[r2SCAN-D4/SMD//B3LYP-D4] aqueous-phase scission by H3PO4 of the Ga–O linkage in the [Ga(OH)3–OSi(OH)3]⁻ cluster representing a silicate of gallium, 3 additional explicit water molecules, 1 M etchant, pathway in which the metal first binds the incoming group (remark: this method missed its lab check; the change with temperature is unreliable; the metal has fewer neighbors than in many solids, so may react far more easily than its film; the metal may hold too few waters; ωB97M-V's barriers on metals are below measured ones; forms with a further bridge, which can be much lower, were left out): common logarithm of the transition-state theory (TST) rate per bond per second in 1 molar etchant at 80 °C = 7.4, common logarithm of the transition-state theory (TST) rate per bond per second in 1 molar etchant at 160 °C = 8.3
[LC-ωPBE-D3(BJ)/SMD//B3LYP-D4] breaking of the silicon-silicon bond in SiF3-SiH2OH (a molecular model of silicon) by the F⁻ ion in water, 3 additional explicit water molecules, 1 M etchant, associative mechanism (remark: this method missed its lab check; the change with temperature is unreliable): common logarithm of the transition-state theory (TST) rate per bond per second in 1 molar etchant at 80 °C = -2.2
[LC-ωPBE-D3(BJ)/SMD//B3LYP-D4] In–As bond oxidation in In(OH)2(H2O)-AsH2 (InAs cluster model) by aqueous Cl2, 3 extra explicit H2O, [etchant] = 1 M, multistep oxidation pathway (remark: this method missed its lab check; the change with temperature is unreliable; another path, with a much lower barrier, may be taken instead; rough, as its top isn't a saddle; the metal has fewer neighbors than in many solids, so may react far more easily than its film; the metal may hold too few waters; ωB97M-V's barriers on metals are below measured ones): common logarithm of the transition-state theory (TST) rate per bond per second in 1 molar etchant at 80 °C = 11.1
[r2SCAN-D4/SMD//B3LYP-D4] HF-induced Zr–N bond rupture in the oxidized zirconium nitride surface model Zr(OH)3-NHZr(OH)3 under aqueous conditions, 3 additional explicit water molecules, 1 M etchant, pathway in which the metal first binds the incoming group (remark: this method missed its lab check; the metal has fewer neighbors than in many solids, so may react far more easily than its film; the metal may hold too few waters; ωB97M-V's barriers on metals are below measured ones; forms with a further bridge, which can be much lower, were left out): common logarithm of the transition-state theory (TST) rate per bond per second in 1 molar etchant at 25 °C = 4.1
[PBE0-D3(BJ)/SMD//B3LYP-D4] Si-Si bond rupture of SiHF-Si under attack by F⁻ (with NH4⁺) in aqueous solution, on an edge of a ten-atom cage of silicon with H caps, as on a (100) face (cluster model), 1 M pre-complexed etchant, +3 explicit H2O, associative route (remark: this method missed its lab check; the change with temperature is unreliable; B3LYP-D4 and ωB97M-V disagree, so the saddle may be misplaced): log10(k_Eyring/s⁻¹) per bond at 80 °C with 1 mol/L pre-associated etchant = 1.7
[r2SCAN-D4/SMD//B3LYP-D4] aqueous-phase HF2⁻ + Si(OH)3-SiH2CH3 step cleaving the Si-Si bond (cluster representation of carbon-doped silicon), 3 additional explicit water molecules, 1 M etchant, associative mechanism (remark: this method missed its lab check; the change with temperature is unreliable): common logarithm of the transition-state theory (TST) rate per bond per second in 1 molar etchant at 80 °C = -0.9
[r2SCAN-D4/SMD//B3LYP-D4] aqueous cleavage of the Si-B bond of SiH2(OH)-BH3⁻ (a cluster model of boron-doped silicon) by water (helped by NH3), 3 more waters included explicitly, 1 mol dm⁻³ etchant, proceeds directly with no adduct (remark: this method missed its lab check; the change with temperature is unreliable): common logarithm of the transition-state theory (TST) rate per bond per second in 1 molar etchant at 80 °C = -6.5
[PBE0-D3(BJ)/SMD//B3LYP-D4] oxidative attack of H2O2 on the Si–Si bond of Si(SiH3)F2–SiH3 (a cluster representing silicon) in water, 6 extra explicit H2O, [etchant] = 1 M, multistep oxidation pathway (remark: this method missed its lab check; the change with temperature is unreliable): common logarithm of the transition-state theory (TST) rate per bond per second in 1 molar etchant at 80 °C = 3.9